Crystal, Symmetry, Case, Method, ρ_res [micro-ohm cm], Residual resistivity per unit defect concentration [μΩ cm per % of sites]
RuAl, Pm-3m, "random substitution of aluminum by phosphorus, 6% of Al sites, equivalent to 2.8 per 100 total lattice sites, no thermal vibrations, isotropic average", PBEsol + Kubo-Greenwood, 4.9, 1.7